Relaxed structures from a DFT study of Bi on As's site at the As core of the perfect 60° dislocation in GaAs (F-43m)

They can include metastable forms and reference structures, such as a clean host or a free molecule. Learned potentials proposed many of the starting structures, and made any amorphous part.

The defect in the dipole's cell (As287BiGa288, charge +1, net moment 1 μB), relaxed in r2SCAN:
576
Lattice="18.9511 -19.7375 -0.8986 22.6495 19.7375 0.508 0 0 16.0337" pbc="T T T"
As 24.827 -0.433 -0.227
As 23.018 -3.707 0.014
Ga 18.352 -2.879 0.004
Ga 25.324 -2.869 0.016
Ga 23.182 -6.171 0.143
As 16.115 -3.758 0.094
As 20.639 -16.859 0.208
Ga 23.015 -16.022 0.203
As 23.186 -13.556 0.234
Ga 25.548 -12.761 0.25
As 25.604 -10.272 0.231
Ga 20.927 -9.452 0.223
As 20.876 -6.991 0.165
As 27.957 -6.92 0.207
Ga 16.273 -6.204 0.227
As 30.336 -3.435 0.189
Ga 16.122 -16.037 0.267
As 16.276 -13.583 0.326
Ga 18.579 -12.741 0.265
As 18.624 -10.285 0.267
Ga 27.95 -9.438 0.271
Ga 30.298 -5.99 0.273
Ga 14.072 -9.491 0.384
As 14.018 -7.069 0.388
Ga 11.664 -3.147 0.449
As 11.786 -10.292 0.51
Ga 32.874 -2.737 0.494
Bi 11.139 -0.524 0.511
Ga 9.46 -6.396 0.617
As 7.148 -7.064 0.722
As 9.449 -4.013 0.73
As 40.416 -0.436 0.663
As 33.5 -0.317 0.738
Ga 35.91 0.446 0.693
As 36.46 2.868 0.837
Ga 5.141 -2.873 0.871
Ga 1.182 0.445 1.046
Ga 7.982 0.35 1.044
Ga 32.139 3.969 1.007
Ga 34.445 7.04 0.96
As 5.612 -0.443 1.081
As 8.799 2.736 1.131
As 29.903 3.11 1.142
As 32.132 6.357 1.059
Ga 27.563 7.071 1.239
Ga 29.809 10.267 1.162
Ga 11.362 3.467 1.279
As 11.314 6.011 1.252
Ga 13.656 6.933 1.332
As 13.657 9.451 1.277
As 27.517 9.489 1.256
Ga 25.322 13.583 1.339
Ga 25.45 3.742 1.412
As 18.415 6.162 1.41
As 25.314 6.186 1.353
Ga 20.721 6.988 1.405
As 20.67 9.447 1.377
Ga 16.003 10.276 1.35
Ga 22.974 10.281 1.351
As 23.02 12.736 1.379
As 16.061 12.763 1.355
Ga 18.422 13.559 1.397
As 25.479 16.035 1.418
As 16.275 2.851 1.472
As 23.215 2.861 1.506
Ga 18.579 3.7 1.497
As 18.615 16.022 1.458
Ga 20.988 16.864 1.465
As 14.507 -0.52 1.597
Ga 16.743 0.411 1.688
Ga 23.628 0.423 1.735
As 21.371 -0.439 1.755
As 28.274 -0.358 1.774
As 19.527 -3.716 2.03
Ga 21.803 -2.88 1.99
As 26.605 -3.656 2.065
Ga 14.948 -2.945 2.077
Ga 28.949 -2.77 2.122
Ga 30.269 0.904 2.063
Ga 19.532 -16.021 2.222
Ga 22.036 -12.732 2.24
As 22.092 -10.266 2.229
Ga 24.421 -9.451 2.225
As 17.424 -7.015 2.232
As 24.389 -6.976 2.163
Ga 19.702 -6.173 2.162
Ga 26.716 -6.136 2.187
As 17.198 -16.883 2.259
As 19.708 -13.562 2.262
Ga 15.182 -12.733 2.345
As 29.116 -10.315 2.295
Ga 17.485 -9.462 2.278
As 31.474 -6.885 2.308
As 15.201 -10.299 2.376
Ga 12.887 -6.312 2.425
As 12.781 -3.903 2.428
Ga 10.639 -9.528 2.538
Ga 33.852 -6.12 2.455
As 34.011 -3.636 2.505
As 10.614 -7.128 2.595
Ga 36.447 -2.861 2.569
As 36.964 -0.431 2.686
Ga 39.345 0.422 2.677
Ga 6.066 -6.217 2.751
As 6.144 -3.784 2.846
Ga 8.447 -3.124 2.779
Ga 32.569 0.732 2.786
Ga 35.463 3.789 2.861
As 35.54 6.211 2.943
As 33.172 3.086 2.98
As 9.004 -0.738 3.053
As 2.24 -0.413 3.052
Ga 4.602 0.448 3.095
As 5.192 2.868 3.106
Ga 7.638 3.629 3.132
Ga 30.997 7.112 3.087
As 30.964 9.513 3.145
Ga 28.763 3.903 3.164
As 7.755 6.118 3.16
As 28.719 6.31 3.226
Ga 10.133 6.896 3.237
As 12.679 2.725 3.321
As 24.112 9.456 3.347
Ga 12.486 10.323 3.26
Ga 26.393 10.302 3.277
As 26.419 12.738 3.325
As 26.6 2.913 3.423
Ga 15.006 3.653 3.431
As 14.884 6.133 3.358
As 21.887 6.162 3.414
Ga 17.214 6.974 3.401
Ga 24.166 7.008 3.362
As 17.181 9.449 3.363
Ga 19.51 10.267 3.381
As 19.568 12.731 3.398
Ga 21.896 13.564 3.394
Ga 24.417 16.888 3.442
Ga 13.184 0.275 3.471
As 19.777 2.862 3.527
Ga 22.05 3.708 3.496
As 22.086 16.022 3.46
As 17.922 -0.443 3.739
Ga 20.181 0.417 3.723
Ga 27.046 0.498 3.726
As 24.826 -0.433 3.783
As 23.018 -3.707 4.025
Ga 18.349 -2.882 4.014
Ga 25.324 -2.869 4.025
As 16.111 -3.753 4.103
As 20.639 -16.858 4.219
Ga 23.016 -16.019 4.215
As 23.186 -13.554 4.244
As 25.605 -10.272 4.239
Ga 20.927 -9.451 4.232
As 20.875 -6.99 4.175
As 27.957 -6.92 4.216
Ga 16.272 -6.199 4.237
Ga 23.182 -6.171 4.152
As 30.335 -3.435 4.198
Ga 16.121 -16.036 4.276
As 16.276 -13.582 4.336
Ga 25.549 -12.762 4.26
Ga 18.578 -12.74 4.274
As 18.623 -10.284 4.277
Ga 27.95 -9.438 4.28
Ga 30.298 -5.99 4.281
As 11.137 -0.665 4.337
Ga 14.075 -9.498 4.402
As 14.023 -7.078 4.415
Ga 11.641 -3.044 4.421
As 11.786 -10.29 4.52
Ga 32.873 -2.737 4.502
Ga 9.472 -6.38 4.627
As 7.159 -7.053 4.73
As 9.463 -3.994 4.747
As 40.413 -0.436 4.675
As 33.497 -0.317 4.746
Ga 35.907 0.446 4.701
As 36.46 2.868 4.846
Ga 5.164 -2.86 4.88
Ga 32.14 3.969 5.016
Ga 34.445 7.041 4.969
As 5.707 -0.44 5.072
Ga 1.179 0.446 5.063
Ga 8.128 0.353 5.062
As 8.821 2.755 5.139
As 32.132 6.357 5.068
As 29.904 3.111 5.151
Ga 27.565 7.074 5.248
Ga 29.813 10.276 5.171
Ga 11.357 3.466 5.283
As 11.314 6.011 5.261
Ga 13.653 6.93 5.338
As 13.657 9.449 5.285
As 27.522 9.494 5.265
Ga 25.328 13.587 5.347
Ga 25.451 3.744 5.422
As 18.409 6.157 5.418
As 25.316 6.188 5.362
Ga 20.716 6.986 5.413
As 20.67 9.446 5.385
Ga 16.002 10.275 5.359
Ga 22.974 10.282 5.359
As 23.025 12.738 5.388
As 16.061 12.762 5.363
Ga 18.421 13.558 5.406
As 25.498 16.04 5.425
As 16.259 2.842 5.477
As 23.216 2.861 5.515
Ga 18.564 3.693 5.504
As 18.615 16.022 5.467
Ga 20.987 16.864 5.476
As 14.448 -0.54 5.573
Ga 16.682 0.397 5.681
Ga 23.628 0.423 5.746
As 21.372 -0.439 5.768
As 28.275 -0.358 5.782
As 19.524 -3.716 6.041
Ga 21.801 -2.88 6
As 26.605 -3.656 6.073
Ga 14.932 -2.936 6.085
Ga 28.949 -2.77 6.13
Ga 30.269 0.904 6.072
Ga 19.531 -16.018 6.23
Ga 22.036 -12.73 6.249
As 22.092 -10.265 6.238
Ga 24.421 -9.451 6.233
As 17.423 -7.012 6.242
As 24.389 -6.975 6.171
Ga 19.702 -6.172 6.172
Ga 26.716 -6.136 6.196
As 17.197 -16.883 6.267
As 19.707 -13.561 6.271
As 29.117 -10.315 6.303
Ga 17.484 -9.46 6.287
As 31.474 -6.886 6.316
Ga 15.183 -12.735 6.357
As 15.203 -10.302 6.391
Ga 12.869 -6.271 6.423
As 12.748 -3.855 6.41
Ga 10.639 -9.524 6.547
Ga 33.851 -6.121 6.462
As 34.01 -3.636 6.513
As 10.611 -7.123 6.606
Ga 36.445 -2.862 6.577
As 36.96 -0.431 6.695
Ga 39.338 0.423 6.685
Ga 6.072 -6.21 6.759
Ga 8.457 -3.098 6.795
Ga 32.569 0.732 6.795
As 6.155 -3.777 6.858
Ga 35.463 3.789 6.87
As 33.172 3.086 6.989
As 35.54 6.212 6.952
As 9.062 -0.73 7.079
As 2.269 -0.414 7.05
Ga 4.651 0.437 7.08
As 5.2 2.865 7.112
Ga 7.645 3.624 7.143
Ga 30.998 7.115 7.096
Ga 28.764 3.905 7.173
As 7.757 6.115 7.168
As 28.72 6.312 7.235
Ga 10.135 6.896 7.244
As 30.965 9.517 7.153
As 12.671 2.714 7.321
Ga 12.486 10.322 7.268
Ga 26.394 10.305 7.285
As 26.424 12.741 7.333
As 26.602 2.914 7.431
Ga 14.992 3.646 7.436
As 14.881 6.129 7.365
As 21.885 6.161 7.421
Ga 17.21 6.971 7.408
Ga 24.164 7.008 7.369
As 17.18 9.447 7.371
As 24.113 9.457 7.355
Ga 19.51 10.266 7.389
As 19.57 12.731 7.406
Ga 21.899 13.565 7.402
Ga 24.428 16.89 7.445
Ga 13.149 0.249 7.455
As 19.77 2.861 7.532
Ga 22.045 3.706 7.503
As 22.094 16.023 7.466
As 17.896 -0.443 7.734
Ga 20.16 0.415 7.725
Ga 27.049 0.499 7.734
As 24.829 -0.433 7.791
As 23.018 -3.708 8.033
Ga 18.336 -2.878 8.02
Ga 25.324 -2.869 8.034
As 16.098 -3.751 8.11
As 20.641 -16.859 8.223
Ga 23.018 -16.02 8.218
As 25.605 -10.272 8.247
Ga 20.927 -9.451 8.241
As 20.876 -6.991 8.183
As 27.957 -6.92 8.224
Ga 16.267 -6.194 8.245
Ga 23.182 -6.171 8.16
As 30.336 -3.435 8.206
Ga 16.122 -16.037 8.285
As 16.277 -13.584 8.346
As 23.186 -13.555 8.25
Ga 25.549 -12.762 8.266
Ga 18.578 -12.739 8.283
As 18.624 -10.283 8.286
Ga 27.951 -9.438 8.288
Ga 30.298 -5.991 8.289
Ga 14.068 -9.482 8.405
As 14.011 -7.057 8.411
Ga 11.642 -3.023 8.436
As 11.142 -0.647 8.399
As 11.785 -10.288 8.528
Ga 32.873 -2.738 8.511
Ga 9.471 -6.37 8.638
As 7.16 -7.05 8.74
As 40.416 -0.436 8.675
Ga 35.907 0.446 8.71
As 9.467 -3.984 8.761
As 33.497 -0.317 8.755
Ga 5.165 -2.858 8.889
As 36.46 2.868 8.854
Ga 32.14 3.97 9.024
Ga 34.445 7.043 8.977
As 5.714 -0.442 9.083
Ga 8.145 0.336 9.076
Ga 1.183 0.445 9.054
As 32.132 6.359 9.076
As 8.822 2.749 9.15
As 29.904 3.111 9.159
Ga 29.814 10.279 9.179
Ga 11.351 3.463 9.278
As 11.314 6.009 9.268
Ga 13.652 6.929 9.345
Ga 27.565 7.076 9.256
As 13.657 9.448 9.293
As 27.523 9.496 9.273
Ga 25.45 3.744 9.429
As 18.408 6.156 9.426
As 25.316 6.188 9.369
Ga 20.715 6.985 9.42
As 20.67 9.445 9.393
Ga 16.002 10.274 9.366
Ga 22.975 10.282 9.367
As 23.026 12.738 9.395
As 16.061 12.761 9.371
Ga 18.421 13.558 9.412
Ga 25.329 13.588 9.354
As 25.5 16.04 9.433
As 16.257 2.841 9.482
As 23.216 2.861 9.521
Ga 18.562 3.692 9.51
As 18.616 16.022 9.473
Ga 20.989 16.864 9.479
As 14.441 -0.537 9.581
Ga 16.674 0.395 9.69
Ga 23.627 0.423 9.749
As 21.37 -0.439 9.765
As 28.276 -0.358 9.79
As 19.52 -3.715 10.044
Ga 21.798 -2.88 10.005
As 26.606 -3.657 10.082
Ga 14.929 -2.926 10.097
Ga 28.95 -2.771 10.139
Ga 30.27 0.905 10.084
Ga 19.533 -16.021 10.235
As 22.093 -10.267 10.246
Ga 24.422 -9.452 10.241
As 17.421 -7.011 10.248
As 24.389 -6.976 10.18
Ga 19.7 -6.171 10.178
Ga 26.716 -6.136 10.204
As 17.199 -16.885 10.275
As 19.709 -13.563 10.278
Ga 22.037 -12.732 10.256
As 29.117 -10.316 10.311
Ga 17.483 -9.459 10.295
As 31.474 -6.885 10.324
Ga 15.182 -12.731 10.362
As 15.2 -10.296 10.392
Ga 12.867 -6.268 10.432
As 12.746 -3.851 10.423
Ga 33.852 -6.12 10.47
As 34.011 -3.636 10.521
Ga 10.638 -9.522 10.555
As 10.61 -7.123 10.615
Ga 36.447 -2.862 10.584
As 36.964 -0.431 10.701
Ga 39.345 0.421 10.69
Ga 6.071 -6.209 10.768
Ga 8.457 -3.092 10.81
Ga 32.57 0.732 10.804
As 6.156 -3.776 10.868
Ga 35.463 3.789 10.878
As 2.249 -0.414 11.05
As 33.173 3.086 10.997
As 35.54 6.211 10.959
As 9.051 -0.723 11.122
Ga 4.617 0.442 11.066
As 5.197 2.865 11.116
Ga 7.644 3.628 11.147
Ga 30.997 7.115 11.104
Ga 28.764 3.905 11.181
As 7.756 6.117 11.175
As 28.719 6.311 11.243
Ga 10.134 6.895 11.249
As 30.964 9.516 11.161
As 12.67 2.719 11.322
Ga 12.486 10.323 11.275
Ga 26.395 10.306 11.293
As 26.423 12.742 11.342
As 26.601 2.914 11.439
Ga 14.997 3.646 11.442
As 14.882 6.128 11.373
As 21.887 6.162 11.429
Ga 17.211 6.972 11.416
Ga 24.166 7.009 11.377
As 17.18 9.447 11.379
As 24.114 9.457 11.363
Ga 19.51 10.266 11.396
As 19.568 12.73 11.413
Ga 21.897 13.564 11.408
Ga 24.421 16.888 11.449
Ga 13.134 0.259 11.458
As 19.775 2.861 11.537
Ga 22.049 3.707 11.509
As 22.089 16.022 11.472
As 17.916 -0.444 11.728
Ga 20.177 0.416 11.729
Ga 27.047 0.498 11.741
As 24.826 -0.433 11.797
As 23.018 -3.708 12.039
Ga 18.341 -2.88 12.027
Ga 25.324 -2.869 12.041
As 16.101 -3.749 12.118
As 20.64 -16.859 12.231
Ga 23.017 -16.023 12.224
Ga 20.927 -9.452 12.248
As 20.875 -6.99 12.19
As 27.957 -6.92 12.233
Ga 23.182 -6.171 12.167
As 30.336 -3.435 12.214
Ga 16.122 -16.037 12.292
As 23.187 -13.557 12.259
Ga 25.549 -12.762 12.274
Ga 18.579 -12.741 12.29
As 18.624 -10.284 12.292
As 25.605 -10.273 12.256
Ga 27.951 -9.438 12.296
Ga 16.269 -6.194 12.252
Ga 30.299 -5.991 12.298
As 16.276 -13.583 12.351
Ga 14.07 -9.487 12.411
As 14.015 -7.063 12.413
Ga 11.634 -3.025 12.449
As 11.137 -0.647 12.444
As 11.785 -10.291 12.535
Ga 32.874 -2.738 12.519
Ga 9.469 -6.375 12.647
As 7.157 -7.053 12.749
As 40.416 -0.437 12.685
Ga 35.91 0.446 12.718
As 9.46 -3.99 12.773
As 33.5 -0.317 12.763
Ga 5.152 -2.862 12.892
As 36.461 2.868 12.862
Ga 32.139 3.969 13.032
Ga 34.445 7.041 12.985
As 5.653 -0.436 13.072
Ga 8.048 0.35 13.059
Ga 1.182 0.444 13.064
As 32.132 6.358 13.084
As 8.807 2.744 13.158
As 29.903 3.111 13.167
Ga 29.813 10.277 13.187
Ga 11.35 3.462 13.274
As 11.315 6.009 13.278
Ga 27.564 7.074 13.264
As 13.657 9.45 13.301
As 27.521 9.494 13.281
Ga 25.451 3.744 13.437
As 18.412 6.158 13.433
As 25.316 6.188 13.377
Ga 13.654 6.932 13.35
Ga 20.719 6.986 13.428
As 20.67 9.446 13.401
Ga 16.003 10.276 13.373
Ga 22.974 10.281 13.374
As 23.022 12.737 13.403
As 16.061 12.763 13.379
Ga 18.422 13.558 13.42
Ga 25.324 13.586 13.361
As 25.489 16.038 13.439
As 16.269 2.842 13.487
As 23.216 2.861 13.53
Ga 18.573 3.695 13.517
As 18.615 16.022 13.481
Ga 20.988 16.863 13.487
As 14.484 -0.544 13.559
Ga 16.721 0.397 13.687
As 21.372 -0.439 13.776
As 28.275 -0.358 13.798
Ga 23.628 0.423 13.758
Ga 21.801 -2.881 14.013
As 19.525 -3.715 14.052
As 26.605 -3.656 14.089
Ga 14.948 -2.934 14.117
Ga 28.949 -2.77 14.147
Ga 30.27 0.904 14.088
Ga 19.533 -16.021 14.244
Ga 24.421 -9.451 14.25
As 24.389 -6.976 14.187
Ga 19.702 -6.172 14.187
Ga 26.716 -6.136 14.212
As 17.198 -16.884 14.283
As 19.708 -13.563 14.287
Ga 22.036 -12.732 14.264
As 22.092 -10.267 14.254
As 29.117 -10.316 14.32
Ga 17.484 -9.462 14.302
As 17.424 -7.013 14.254
As 31.474 -6.886 14.333
Ga 15.182 -12.733 14.37
As 15.202 -10.299 14.399
Ga 12.872 -6.282 14.435
As 12.76 -3.864 14.419
Ga 33.852 -6.121 14.479
As 34.011 -3.636 14.53
Ga 10.639 -9.529 14.562
As 10.611 -7.129 14.621
Ga 36.447 -2.862 14.593
As 36.965 -0.431 14.71
Ga 39.346 0.421 14.7
Ga 6.057 -6.224 14.775
Ga 8.42 -3.112 14.81
Ga 32.57 0.732 14.811
As 6.126 -3.794 14.875
Ga 35.463 3.789 14.886
As 33.172 3.086 15.005
As 35.54 6.211 14.967
As 8.857 -0.724 15.083
As 2.244 -0.415 15.065
Ga 4.611 0.445 15.083
As 5.194 2.866 15.127
Ga 30.997 7.113 15.112
Ga 7.639 3.628 15.154
Ga 28.763 3.904 15.189
As 7.755 6.117 15.185
As 30.964 9.514 15.169
As 12.714 2.786 15.336
As 28.719 6.31 15.251
Ga 10.132 6.894 15.258
Ga 12.486 10.322 15.284
Ga 26.39 10.299 15.301
As 26.6 2.913 15.447
As 14.897 6.16 15.382
As 21.886 6.161 15.438
Ga 17.228 6.988 15.425
Ga 24.164 7.006 15.386
As 17.186 9.458 15.387
As 24.109 9.454 15.372
Ga 19.515 10.271 15.405
As 19.57 12.734 15.422
As 26.411 12.733 15.35
Ga 21.898 13.566 15.417
Ga 13.449 0.409 15.492
As 19.775 2.862 15.549
Ga 15.048 3.691 15.454
Ga 22.05 3.707 15.519
As 22.087 16.023 15.482
Ga 24.419 16.888 15.459
As 17.916 -0.442 15.749
Ga 20.178 0.417 15.741
Ga 27.047 0.498 15.75
